Simulation summary

Task: estimate the r2SCAN+U result for the (010) surface of BaY2NiO5 (Immm) (ending in 2 O over BaY2NiO, from the bulk band edges).
Answer: ionization potential (IP) 5.54 eV

Task: estimate the r²SCAN result for a self-trapped electron in AgMgGaF6 (P-31c) (remark: no self-trapped carrier was found).
Answer: E_trap 0.00 eV

Task: estimate the r²SCAN result for the B2 VRu (110) surface (outermost layer VRu, subsurface VRu).
Answer: work function 4.81 eV

Q: What does r2SCAN+rVV10 with HSE06 band edges give for V_La in SrLaSbTe (R3m, #160) (remark: further charges may be stable)?
A: The trap level Et − Ev (+1/+2) is 0.17 eV, the trap depth Ec − Et (+1/+2) is 0.74 eV, the trap level Et − Ev (-3/+1) is 0.59 eV and the trap depth Ec − Et (-3/+1) is 0.32 eV.